formula; space group; method; result
Mg₆Zn₅Sn; #71; r²SCAN; "electrons per atom (filled shells, Zn 3d) 10; band centre from the Fermi level (filled shells, Zn 3d) -7.59 eV; electrons per atom (filled shells, Sn 5s) 1.8; band centre from the Fermi level (filled shells, Sn 5s) -7.62 eV; electrons per atom (filled shells, Sn 5p) 4.1; band centre from the Fermi level (filled shells, Sn 5p) -3.12 eV"
C₈H₁₅F₃N₄O₄; #4; r²SCAN+rVV10; "electron density of states mass 24 m_e; effective density of conduction states at 300 K 3e+21 per cm³; distance to the next conduction band 0.00 eV; hole mass 13 m_e; hole density of states mass 13 m_e; effective density of valence states at 300 K 1.1e+21 per cm³"
SrPtGeO5; C2/c; r²SCAN; volume 12.9 Å³ per atom
VSb2O5; Pnma; r²SCAN+U; "nearest neighbours (V–O) 1.60 Å; nearest neighbours (Sb–O) 1.99 Å"